Computed values

unimolecular decomposition BH3(CO)⁻ → H + BH2(CO)⁻ in vacuum by ωB97M-V//ωB97X-D3(BJ) (remark: not checked against measurements) => energy of dissociation at 0 K 2.29 eV
gas-phase dissociation PGMEA⁻ (in loosely held pieces) → CH3OCH2CH(O)CH3 + CH3CO⁻, parent molecule: 1-methoxy-2-propyl acetate by ωB97M-V//ωB97X-D3(BJ) (remark: not checked against measurements; the ion is at best metastable) => energy of dissociation at 0 K 3.65 eV
gas-phase unimolecular decomposition of the TaCl3Br cation to TaCl3 + Br⁺ by ωB97M-V//ωB97X-D3(BJ) (remark: not checked against measurements; includes a large, rough spin-orbit shift; a ground state's spin is unsure; spin-contaminated) => energy of dissociation at 0 K 8.03 eV
gas-phase unimolecular decomposition of the SeHF cation to SeH + F⁺ by ωB97M-V//ωB97X-D3(BJ) (remark: not checked against measurements) => energy of dissociation at 0 K 10.88 eV
gas-phase dissociation GeHMeCl2⁻ → GeMeCl2⁻ + H by ωB97M-V//ωB97X-D3(BJ) (remark: not checked against measurements) => energy of dissociation at 0 K 1.27 eV
unimolecular decomposition MoO(NH2)2⁻ → O + Mo(NH2)2⁻ in vacuum by ωB97M-V//ωB97X-D3(BJ) (remark: not checked against measurements) => energy of dissociation at 0 K 6.89 eV
NFBr⁻(g, loosely bound complex) → NF(g) + Br⁻(g) by ωB97M-V//ωB97X-D3(BJ) (remark: not checked against measurements) => energy of dissociation at 0 K 0.11 eV
gas-phase dissociation LaCl2(SMe)⁺ (rearranged) → LaCl(SMe) + Cl⁺ by ωB97M-V//ωB97X-D3(BJ) (remark: not checked against measurements) => energy of dissociation at 0 K 10.14 eV